cubic gallium arsenide, N_{As}–V_{Ga} pair, charge -3, atom: As with 3 Ga at 2.41 to 2.42 Å, 2.2 Å from the defect
functional: r²SCAN ΔSCF
remark: such values missed their lab check; one k-point can split like atoms by about 0.3 eV
core-level As 3d binding-energy shift (relative to the perfect crystal): -1.34 eV
initial-state part of the As 3d shift (relative to the perfect crystal): -1.33 eV
final-state (screening) part of the As 3d shift (relative to the perfect crystal): -0.01 eV

C (carbon) (Fd-3m), As_{C}–H_{i} pair, charge 0, atom: As with 1 H at 1.44 Å and 4 C at 1.79 to 1.84 Å, part of the defect
functional: r²SCAN ΔSCF
remark: such values missed their lab check
core-level As 3d binding-energy shift (relative to As on C's site at charge +1): -2.63 eV
initial-state part of the As 3d shift (relative to As on C's site at charge +1): -2.35 eV
final-state (screening) part of the As 3d shift (relative to As on C's site at charge +1): -0.28 eV

pseudomorphic In0.5Al0.5As on In0.5Ga0.5As(001), As atom (bonded to 2 Al at 2.48 Å and 2 In at 2.62 Å; 2.2 Å into the In0.5Al0.5As from the interface) in a stack
functional: HSE06 ΔSCF
remark: atoms' shifts narrowly missed their lab check; one small model of the interface; the alloy is an ordered stand-in; includes this model's interface dipole
core-level As 3d binding-energy shift (relative to the mean line inside the In0.5Ga0.5As): -0.05 eV

Al2O3 on the As-terminated GaAs(001) surface, As atom (bonded to 1 Al at 2.41 Å, 2 Ga at 2.51 to 2.53 Å and 1 As at 2.53 Å; 1.1 Å into the GaAs from the interface) in a stack
functional: HSE06 ΔSCF
remark: atoms' shifts narrowly missed their lab check; one small model of the interface
core-level As 3d binding-energy shift (relative to the mean line inside the GaAs): 0.48 eV

HfO2 on Ga-terminated GaAs(001), As atom (bonded to 4 Ga at 2.45 to 2.46 Å; 7.6 Å into the GaAs from the interface) in a stack
functional: HSE06 ΔSCF
remark: atoms' shifts narrowly missed their lab check; one small model of the interface
core-level As 3d binding-energy shift (relative to the mean line inside the GaAs): 0.00 eV

Al2O3 on cation-terminated In0.5Ga0.5As(001), As atom (bonded to 2 Ga at 2.42 to 2.49 Å and 2 In at 2.64 to 2.66 Å; 4.0 Å from the defect's centre; 7.8 Å into the In0.5Ga0.5As from the interface) at an As vacancy (charge +1; 7.9 Å into the In0.5Ga0.5As from the interface) in a stack
functional: PBEsol ΔSCF on HSE06 geometries
remark: atoms' shifts narrowly missed their lab check; one small model of the interface; the alloy is an ordered stand-in
core-level As 3d binding-energy shift (relative to the mean line inside the In0.5Ga0.5As without the defect): 0.34 eV
initial-state part of the As 3d shift (relative to the mean line inside the In0.5Ga0.5As without the defect): 0.37 eV
final-state (screening) part of the As 3d shift (relative to the mean line inside the In0.5Ga0.5As without the defect): -0.03 eV

diamond cubic Si (Fd-3m), As on Si's site next to Ga on Si's site, charge 0, atom: As with 3 Si at 2.40 Å and 1 Ga at 2.49 Å, part of the defect
functional: HSE06 ΔSCF on r²SCAN geometries
remark: such values missed their lab check; one k-point can split like atoms by about 0.3 eV
core-level As 3d binding-energy shift (relative to As on Si's site at charge +1): -0.70 eV

epitaxial AlAs constrained to the in-plane lattice of its GaAs(001) substrate, As atom (bonded to 4 Al at 2.46 Å; 7.8 Å into the AlAs from the interface) in a stack
functional: HSE06 ΔSCF
remark: atoms' shifts narrowly missed their lab check; one small model of the interface; includes this model's interface dipole
core-level As 3d binding-energy shift (relative to the mean line inside the GaAs): -0.09 eV

diamond-cubic germanium, As_{Ge}–As_{Ge} pair, at the measured lattice, charge 0, atom: As with 3 Ge at 2.47 Å, part of the defect
functional: PBEsol ΔSCF on r²SCAN geometries
remark: such values missed their lab check; one k-point can split like atoms by about 0.3 eV; less sure, as charge may have moved towards the hole
core-level As 3d binding-energy shift (relative to As on Ge's site at charge +1): -0.88 eV

B4 zinc oxide, As_{O} defect, charge -1, atom: As with 4 Zn at 2.28 to 2.29 Å, part of the defect
functional: HSE06 ΔSCF on r²SCAN geometries
remark: such values missed their lab check
core-level As 3d binding-energy shift (relative to As on Zn's site at charge +3): -8.03 eV

quartz (silica) (P3221), As_{Si}–F_{O} pair, charge 0, atom: As with 3 O at 1.75 to 1.79 Å, part of the defect
functional: r²SCAN ΔSCF
remark: such values missed their lab check
core-level As 3d binding-energy shift (relative to As on Si's site at charge +1): -3.39 eV
initial-state part of the As 3d shift (relative to As on Si's site at charge +1): -3.84 eV
final-state (screening) part of the As 3d shift (relative to As on Si's site at charge +1): 0.45 eV

CuAu-type InGaAs2, Si_{In} defect, In and Ga in alternate (001) planes (the real alloy is mostly random), charge +1, atom: As with 1 Si at 2.41 Å, 2 Ga at 2.55 Å and 1 In at 2.67 Å, 2.4 Å from the defect
functional: HSE06 ΔSCF on r²SCAN geometries
remark: such values missed their lab check; one k-point can split like atoms by about 0.3 eV
core-level As 3d binding-energy shift (relative to the perfect crystal): 0.62 eV

wurtzite gallium nitride (P63mc), As_{Ga} defect, charge 0, atom: As with 3 N at 1.93 Å, part of the defect
functional: r²SCAN ΔSCF
remark: such values missed their lab check
core-level As 3d binding-energy shift (relative to As on Ga's site at charge +2): -2.29 eV
initial-state part of the As 3d shift (relative to As on Ga's site at charge +2): -2.52 eV
final-state (screening) part of the As 3d shift (relative to As on Ga's site at charge +2): 0.23 eV

zinc blende aluminum arsenide (F-43m), Si_{Al} defect, charge +1, atom: As with 1 Si at 2.40 Å and 3 Al at 2.50 Å, 2.4 Å from the defect
functional: PBEsol ΔSCF on r²SCAN geometries
remark: such values missed their lab check
core-level As 3d binding-energy shift (relative to the perfect crystal): 0.69 eV

β-silicon nitride, As_{N} defect, charge +2, on the N site with 3 Si at 1.73 Å, atom: As with 1 N at 2.05 Å and 3 Si at 2.24 Å, part of the defect
functional: HSE06 ΔSCF on r²SCAN geometries
remark: such values missed their lab check
core-level As 3d binding-energy shift (relative to As on Si's site at charge +1): -2.04 eV

tetragonal germanium dioxide, As_{Ge}–N_{O} pair, charge 0, atom: As with 1 N at 1.78 Å and 5 O at 1.85 to 1.90 Å, part of the defect
functional: r²SCAN ΔSCF
remark: such values missed their lab check
core-level As 3d binding-energy shift (relative to As on Ge's site at charge +1): -0.88 eV
initial-state part of the As 3d shift (relative to As on Ge's site at charge +1): -0.84 eV
final-state (screening) part of the As 3d shift (relative to As on Ge's site at charge +1): -0.04 eV